Simulation summary

compound	space group	case	functional	remark	result
Sr3Al3N5	No. 2	-	DD-RSH-CAM with spin-orbit coupling	-	calculated difference between the lowest direct and fundamental band gaps (E_dir − Eg) in DD-RSH-CAM 0.20 eV
BiPd2O4	No. 2	gap: HSE06	an index that was given by hand	with an index that was given by hand	mask ΔBF between two pitches 6.2 nm; thickness for OD 3 at 193 nm 86 nm; dense L/S contrast of the mask 99.0 %; index of refraction of the film at 193 nm 1.70; imaginary part of the film's refractive index at 193 nm 1.25
Cu2ZnGeTeS3	No. 8	-	derived from AMSET without the carriers' screening of phonons (r²SCAN's bands fitted to HSE06's, with spin-orbit coupling), and from the phonons' Boltzmann equation (r²SCAN)	-	figure of merit zT at 600 K and optimal electron doping, with κl scaled from its 300 K value 0.211
Lu3PtAl3Ge2	No. 189	-	DFT-r2SCAN	-	shear modulus μ 66 GPa; modulus of elasticity 165 GPa
Li3Al2	R-3m	-	DFT-r2SCAN	-	lowest plasma frequency ωp along any direction 5.14 eV; maximum plasma frequency over all directions 5.47 eV; √⟨v_F²⟩ 9.79 10⁵ m/s; resistivity scaling figure of merit ρ0 × λ 16.8 10⁻¹⁶ Ω m²; product of bulk resistivity and mean free path along the most favourable axis 16.0 10⁻¹⁶ Ω m²; ρ × λ (worst-case axis) 18.9 10⁻¹⁶ Ω m²
Cu2ZnSiTeS3	No. 8	temperature: 300	DFT-HSE06	-	κL,c (300 K, BTE, HSE06) 4.74 W m⁻¹ K⁻¹
K2TeSe3	No. 14	-	r²SCAN+rVV10	-	highest principal lattice thermal conductivity (LTC) at 300 K from an r2SCAN phonon BTE calculation 0.82 W m⁻¹ K⁻¹
Ca2ZnO3	Cmc21	-	DFT-r2SCAN	-	κL along a at 300 K (BTE, r2SCAN) 7.70 W m⁻¹ K⁻¹; lattice thermal conductivity along the b axis at 300 K (BTE, r2SCAN) 8.77 W m⁻¹ K⁻¹; phonon thermal conductivity along the c axis at 300 K from r2SCAN Boltzmann transport calculations 17.52 W m⁻¹ K⁻¹; Λ50 at 300 K (phonon BTE, r2SCAN) 35.6 nm; isotropic average of the lattice thermal conductivity tensor at 300 K without isotopic disorder (phonon Boltzmann equation, r2SCAN meta-GGA) 11.52 W m⁻¹ K⁻¹; relative weight of four-phonon processes in the scattering of heat-conducting phonons at 300 K (r2SCAN Boltzmann transport) 6.1 %
CsPd2Sb	No. 59	-	r²SCAN+rVV10	-	transparency bandwidth above the lowest plasmon energy 0.00 eV; bandwidth of hyperbolic dispersion 1.69 eV; C* 8; L* 67; color coordinate a* 7; color coordinate b* -5
Ce3CoC4	No. 71	-	DFT-r2SCAN	-	formation energy per atom -0.18 eV per atom
Co3Pt7	No. 12	-	DFT-r2SCAN	-	TDDFT absorption depth at 30.4 nm 10.2 nm; TDDFT absorption depth at 58.4 nm 4.5 nm; R(30.4 nm) from TDDFT 2.64 %; R(58.4 nm) from TDDFT 20.5 %
MgTiN2	No. 13	-	r²SCAN, from the elastic constants	-	longitudinal elastic wave velocity of the polycrystalline aggregate 9.90 km/s; vt (polycrystal) 6.21 km/s; elastic Debye temperature 947 K
Sc3Bi2Se	No. 70	-	DFT-r2SCAN	-	bulk elastic modulus 69 GPa
åkermanite-type Ba2CoGe2O7	-	-	DFT-HSE06	-	highest zone-centre vibrational wavenumber from HSE06, excluding the LO shift 846 cm-1; integrated molar absorption coefficient of the strongest IR line at the HSE06 level 1529 km/mol per formula unit; volume-normalized sum of all IR mode intensities calculated with HSE06 32.34 km/mol per Å³; strongest IR line intensity normalized to the sum of all IR intensities, calculated with HSE06 24 %
BaSbSe2F	P-1	-	derived from AMSET without the carriers' screening of phonons (r²SCAN's bands fitted to HSE06's, with spin-orbit coupling), and from the phonons' Boltzmann equation (r²SCAN+rVV10)	-	p-type zT_max at 600 K with κ_lat extrapolated from 300 K 0.245
AgGaSnS4	No. 82	-	Boltzmann equation in r²SCAN+rVV10	-	fraction of the phonon thermal conductivity carried by interband tunneling at 300 K (r2SCAN BTE) 2.48 %; r2SCAN+rVV10 anisotropy ratio (max/min) of the lattice thermal conductivity at 300 K 1.03; lowest directional κL at 300 K (r2SCAN+vdW) 2.56 W m⁻¹ K⁻¹; mean relative phonon linewidth at 300 K (dispersion-corrected r2SCAN) 1.5 %; r2SCAN BTE lattice thermal conductivity at 300 K, averaged over x, y and z 2.58 W m⁻¹ K⁻¹
Cu3V4O12	No. 204	-	DFT-r2SCAN	-	bulk elastic modulus 243 GPa
Sc7Si2Te2	No. 44	-	DFT-r2SCAN	-	largest site-resolved magnetic moment 0.39 μB; magnetisation μ0M 0.00 T; absolute value of the spin polarization at EF 0.00 %; min(E_non-FM) − EFM -4 meV per magnetic atom
Ta5V	Cmmm	-	DFT-PBEsol	-	formation energy per atom 0.03 eV per atom
Pd5InP	No. 123	-	DFT-r2SCAN	-	minimum over directions of the phonon-limited resistivity ρ at 300 K (r2SCAN, with SOC correction if any) 9.43 μΩ·cm
Ca2Cu7Al3	No. 10	(001) facet	DFT-r2SCAN	-	E_surf 1.23 J/m^2
RhCu8	No. 139	-	DFT-r2SCAN	-	r2SCAN resistivity of a square wire of width 8 nm at 300 K, including any spin-orbit correction 10.6 μΩ·cm; Drude momentum relaxation time of electrons at 300 K in r2SCAN, with any spin-orbit coupling correction included 31.3 fs; Ziman resistivity ρe-ph at T = 77 K 0.68 μΩ·cm; r²SCAN intraband plasma frequency with spin-orbit coupling correction, if any 5.89 eV; r2SCAN phonon-limited temperature coefficient of resistivity α at 300 K with any correction for spin-orbit coupling 0.364 % per K; resistivity along the most resistive direction divided by that along the least resistive (r²SCAN, any spin-orbit correction included) 1.07
RaCo2(PO4)2	No. 147	-	r²SCAN+U	-	shear modulus μ 21 GPa; modulus of elasticity 57 GPa
Sc8N5	No. 166	spin-orbit: if heavy	DFT-r2SCAN	-	minimum over directions of the phonon-limited resistivity ρ at 300 K (r2SCAN, with SOC correction if any) 20.30 μΩ·cm; resistivity along the most resistive direction divided by that along the least resistive (r²SCAN, any spin-orbit correction included) 2.71; ρph(77 K) from Ziman's formula (r2SCAN, with any SOC correction) 1.24 μΩ·cm; r2SCAN phonon-limited temperature coefficient of resistivity α at 300 K with any correction for spin-orbit coupling 0.464 % per K; Drude momentum relaxation time of electrons at 300 K in r2SCAN, with any spin-orbit coupling correction included 16.7 fs; r²SCAN intraband plasma frequency with spin-orbit coupling correction, if any 3.37 eV